| crystal | method | remark | result |
|---|---|---|---|
| isolated Mg(ads) at step B (triangular microfacet) of Pd(111) | transition-state theory on RPBE with PBEsol's prefactor | the same calculation in r2SCAN+rVV10 missed its lab check on barriers; the slab's magnetism may be an artefact | k_terrace per path for hopping (T = 25 °C) 1.3e+11 s⁻¹ |
| a single Ta adatom at a close-packed step of Rh(100) | transition-state theory on PBEsol | the same calculation in r2SCAN+rVV10 missed its lab check on barriers | k_terrace per path for hopping (T = 25 °C) 4.3e-12 s⁻¹; k_terrace per path for hopping (T = 100 °C) 2.5e-07 s⁻¹; k_terrace per path for hopping (T = 250 °C) 0.066 s⁻¹; k_terrace per path for hopping (T = 400 °C) 67 s⁻¹ |
| Au monomer at an A step (square microfacet) on Ru(0001) | transition-state theory on PBEsol | the same calculation in r2SCAN+rVV10 missed its lab check on barriers | k_terrace per path for hopping (T = 25 °C) 1.2e+10 s⁻¹; k_terrace per path for hopping (T = 100 °C) 2.8e+10 s⁻¹ |
| a single Ru adatom at a close-packed step of Ag(100) | transition-state theory on RPBE with r²SCAN+rVV10's prefactor | the same calculation in r2SCAN+rVV10 missed its lab check on barriers; the adatom is metastable, as it's lower once it enters or rearranges the surface | k_terrace per path for hopping (T = 25 °C) 1.4 s⁻¹; k_terrace per path for hopping (T = 100 °C) 430 s⁻¹; k_terrace per path for hopping (T = 250 °C) 300000 s⁻¹; k_terrace per path for hopping (T = 400 °C) 1.2e+07 s⁻¹ |